Computed values

According to DFT-r2SCAN, Ti substituting for Nb in Ta3NbW4 (space group Pmmm) (1 in 4) has an average DOS within approximately ±0.4 eV of the Fermi level of 0.784 states/eV per atom.
At the optB88-vdW level, a Sn-on-Al substitution (SnAl) (3-fold site) in Ba<sub>2</sub>Al (space group P-62m) (11.1% Sn substitution) shows an average DOS within approximately ±0.4 eV of the Fermi level of 1.095 states/eV per atom.
According to MS2, Ta substituting for Y (13-fold site) in Y4Ir3Au (space group P4/mmm) (25% Ta) has an average DOS within approximately ±0.4 eV of the Fermi level of 0.615 states/eV per atom.
At the AM05 level, a neutral vacant Nb site (VNb) in NbNi<sub>2</sub> (space group I4/mmm) (27-atom supercell) shows an average DOS within approximately ±0.4 eV of the Fermi level of 0.884 states/eV per atom.
At the DFT-HSE06 level, a La-on-Ba substitution (LaBa) (next to 3 O) in Ba<sub>6</sub>IrO<sub>2</sub> (space group C2/m) (substitution level 1/18) shows an average DOS within approximately ±0.4 eV of the Fermi level of 0.579 states/eV per atom.
At the DFT-r2SCAN level, a neutral vacant N site (Va<sub>N</sub>) in Ta<sub>2</sub>NbV<sub>3</sub>N<sub>6</sub> (space group P-6) (36-atom supercell) shows an average DOS within approximately ±0.4 eV of the Fermi level of 0.324 states/eV per atom.
According to DFT-r2SCAN, a neutral Ni-on-As antisite in NiZnAs (space group F-43m) (24-atom cell) has an average DOS within approximately ±0.4 eV of the Fermi level of 0.505 states/eV per atom.
At the DFT-HSE06 level, ZrNi<sub>2</sub>Si<sub>2</sub> (space group I4/mmm) shows an average DOS within approximately ±0.4 eV of the Fermi level of 0.386 states/eV per atom.
According to DFT-r2SCAN, a Zn-on-Cu substitution (ZnCu) in Pd<sub>5</sub>Cu<sub>2</sub>Sb (space group Fmmm) (substitution level 1/8) has an average DOS within approximately ±0.4 eV of the Fermi level of 0.448 states/eV per atom.
At the DFT (LDA) level, neutral H at an interstitial site (H<sub>i</sub>) in ZrSnS<sub>2</sub>Te<sub>2</sub> (space group P-3m1) (24-atom supercell) shows an average DOS within approximately ±0.4 eV of the Fermi level of 0.480 states/eV per atom.
According to DFT-PBEsol, CaPtPdGa2 (space group I-4m2) has an average DOS within approximately ±0.4 eV of the Fermi level of 0.437 states/eV per atom.
According to r2SCAN+SOC, a Ge-on-Si substitution (GeSi) in YCuSi (space group P6<sub>3</sub>/mmc) (substitution level 1/8) has an average DOS within approximately ±0.4 eV of the Fermi level of 0.408 states/eV per atom.
At the DFT-HSE06 level, Hf3Zn3N (space group Fd-3m) shows an average DOS within approximately ±0.4 eV of the Fermi level of 0.470 states/eV per atom.
According to DFT (LDA), VSe5 (space group Cmcm) (remark: doubtful: the k-mesh, or the interpolation on it, may be too coarse) has an average DOS within approximately ±0.4 eV of the Fermi level of 0.360 states/eV per atom.
At the DFT-PBEsol level, V2Pd8As (space group P-1) shows an average DOS within approximately ±0.4 eV of the Fermi level of 0.755 states/eV per atom.
At the rVV10 level, SrBiAs (space group Cmcm) (remark: doubtful) shows an average DOS within approximately ±0.4 eV of the Fermi level of 0.367 states/eV per atom.
At the vdW-DF2 level, a Zn-on-Pt substitution (ZnPt) in Pt<sub>6</sub>Pd<sub>2</sub>B (space group Fm-3m) (substitution level 1/24) shows an average DOS within approximately ±0.4 eV of the Fermi level of 1.121 states/eV per atom.
According to WC, In substituting for Sn (next to 3 Au and 3 Cu) in AuCu2Sn3 (space group P63/mmc) (1 in 18) has an average DOS within approximately ±0.4 eV of the Fermi level of 0.321 states/eV per atom.
According to DFT-r2SCAN, Cd substituting for Al in YAlGe (space group I4/mmm) (1 in 10) has an average DOS within approximately ±0.4 eV of the Fermi level of 0.374 states/eV per atom.
At the AM05 level, a neutral vacant Nb site (VNb) in YNbAsO (space group P4/nmm) (32-atom supercell) shows an average DOS within approximately ±0.4 eV of the Fermi level of 0.335 states/eV per atom.
At the DFT-PBEsol level, Pt<sub>3</sub>AuSb<sub>8</sub> (space group R-3) shows an average DOS within approximately ±0.4 eV of the Fermi level of 0.308 states/eV per atom, a Hill-averaged shear modulus G<sub>H</sub> of 51.66 GPa, a VRH Young's modulus of 134.0 GPa, an elastic modulus C<sub>11</sub> of 173.3 GPa, an elastic modulus C<sub>12</sub> of 71.92 GPa and an elastic modulus C<sub>13</sub> of 82.79 GPa.
According to DFT-PBEsol, a neutral Ni-on-Mn antisite defect (NiMn) in MnFe<sub>2</sub>PtNi<sub>2</sub> (space group Pmmm) (36-atom supercell) has an average DOS within approximately ±0.4 eV of the Fermi level of 1.016 states/eV per atom, a spin polarisation near the Fermi level of 4.14 %, a total magnetic moment per cell of 4.449 Bohr magnetons and a maximum local spin moment of 2.995 Bohr magnetons.
According to r2SCAN+rVV10, a Pt-on-Ni substitution (PtNi) (next to 7 Ni and 5 Ti) in Ti<sub>2</sub>Ni<sub>3</sub> (space group Cmcm) (8.33% Pt substitution) has an average DOS within approximately ±0.4 eV of the Fermi level of 0.709 states/eV per atom.
According to DFT-PBEsol, Na<sub>2</sub>MnSnO<sub>4</sub> (space group P2/m) has an average DOS within approximately ±0.4 eV of the Fermi level of 0.152 states/eV per atom, a spin polarisation near the Fermi level of 82.91 % and a maximum local spin moment of 4.210 Bohr magnetons.